Calculated properties

Compound & System & Method & Remark & Result \\
\hline
HfF4(100) slab with one more HfF4 unit & reaction Hf* + 4 F* + 4 HBr(g) → HfBr4(g) + 4 HF(g) at the added Hf atom (originally bonded to 6 F), A = 1.52 nm² per surface cell & HSE06-D3(BJ)//r2SCAN+rVV10 & r2SCAN+rVV10 missed its lab check on which materials etch & overall reaction energy per atom removed 2.10 eV \\
isolated Zr adatom on Pd(100) & - & RPBE & the same calculation in r2SCAN+rVV10 missed its lab check on metal adatoms; the program warned about an electronic state; the slab's magnetism may be an artefact & adsorption energy from the free atom (negative if bound) -7.428 eV \\
In-Ga-Zn oxide (amorphous, 1:3:6 metal atomic ratio) & O atom (of a hydroxyl; neighbours Zn at 1.94 Å (which has 4 O), Zn at 1.99 Å (5 O), Zn at 2.07 Å (5 O); H at 0.991 Å; 0.99 Å from the defect) at interstitial H (charge +1; as a hydroxyl; nearest metals Zn at 2.3 Å, Zn at 2.4 Å, Zn at 2.5 Å, Ga at 2.8 Å and Zn at 2.8 Å), 1 eV broadening applied, energy calibrant: measured ZnO peak & r2SCAN with a full core hole & not checked against measurements; a learned potential made the glass & peak cross-section of the O K-edge absorption (1st of 2 peaks) 1.39 Mb; peak cross-section of the O K-edge absorption (2nd of 2 peaks) 1.21 Mb \\
Cl at the asymmetric 82° grain boundary (-1 3 -2)/(-1 0 1) in C54 TiSi2 & lowest arrangement found, 4.97 solute atoms per nm², with a the shortest axis and c the longest & PBEsol & not checked against measurements; the solute changed the boundary's structure; counted from an added atom in the bulk, though it's lower there on a host's site; a lower structure may exist & segregation energy from an interstitial site in bulk TiSi2 (negative if bound) (mean per solute atom) -3.48 eV \\